Calculated properties

Heusler Ni<sub>2</sub>MnIn, neutral antisite indium on the manganese sublattice, supercell size: 32 atoms | PBEsol | N(E) within ~0.4 eV of E<sub>F</sub>: 0.660 states/eV per atom | spin polarisation of the electronic states near the Fermi level: -26.49 % | total magnetic moment per cell: 28.64 μB | maximum atom-resolved spin moment: 3.476 μB
Mg<sub>6</sub>Nb<sub>4</sub>O<sub>15</sub>F (Cm, no. 8) | DSH (remark: doubtful) | theoretical max. energy gap near E<sub>F</sub>: 3.712 eV
Y<sub>3</sub>Zr<sub>3</sub>TaN<sub>8</sub> (R-3m, no. 166), neutral antisite tantalum on the zirconium sublattice, supercell size: 30 atoms | r2SCAN | average outward relaxation of the first-neighbor shell around the defect: -0.062 Å | max. displacement of host atoms: 0.067 Å
ZrPt<sub>2</sub>S<sub>2</sub>Te<sub>4</sub> (P3m1, no. 156), neutral antisite zirconium on the platinum sublattice (next to 6 Te), supercell size: 36 atoms | rev-vdW-DF2 | N(E) within ~0.4 eV of E<sub>F</sub>: 0.383 states/eV per atom